compound  symmetry  system  theory  remark  result
SrInB2O6  No. 148  neutral missing Sr atom, simulation box of 40 atoms  DFT-r2SCAN  -  mean outward relaxation of the nearest neighbours around the defect 0.072 Å; maximum host-atom displacement 0.074 Å
CoNi2Ga3  No. 123  (1 0 1) surface plane, slab thickness = 10.7 Å  DFT-HSE06  -  N(E) within ~0.2 eV of EF 0.299 states/eV per atom
HfMoN2  No. 187  -  SevenNet-0 (machine-learned potential)  doubtful: it relaxed to a cell whose proportions differ from the given one's by over 8%  C44 92.15 GPa; VRH Poisson's ratio 0.389
TiAl5  Cmmm  neutral H interstitial, 36-atom cell  DFT-r2SCAN  -  maximum host-atom displacement 0.071 Å
Ta2MoO6  No. 12  -  HSEsol  -  maximum spin magnetic moment on a single atom 2.148 Bohr magnetons
Ga2AlP2Sb  No. 8  (0 1 0) surface plane, slab thickness = 8.0 Å  SCAN  -  calculated Eg^dir 1.381 eV
PdCuZnAl  No. 99  -  DFT-PBEsol  -  volume per atom 13.3 Å^3/atom
ScAl2Si2  No. 164  (0001) surface plane, slab thickness = 6.2 Å  DFT (LDA)  -  N(E) within ~0.2 eV of EF 0.534 states/eV per atom
Cu3SbSe4  No. 121  Ga on the Sb site, site fraction 1/4  DFT-PBEsol  -  substitution energy -1.30 eV
IrGe4  No. 152  Bi on the Ge site (site 2 of 3), site fraction 1/24  r²SCAN+rVV10  -  N(E) within ~0.4 eV of EF 0.190 states/eV per atom
ε-indium(II) selenide  No. 187  Al on the In site (site 2 of 2), site fraction 1/16  vdW-DF3-opt2  -  substitution energy -0.51 eV
IrAl3  No. 63  (0 0 1) surface plane, slab thickness = 12.7 Å  v2-sregTM  -  work function Φ 4.36 eV